DFT results

1. VSn2Se6 (space group P-3m1, trigonal), +3.38% [1-100]/[0001] shear strain: vdW-DF-C09 net spin moment 0.13 μB per atom